DFT results

formula	case	functional	remark	ε_occ(H) − E_CBM, q = -1 [eV]
interstitial H in amorphous InGaZnO4 of low density (5.53 g/cm³)	mean over 4 sites with 2 In around the site	HSE	a learned potential made the glass; probably too shallow; leaves out levels buried in the valence band	-2.17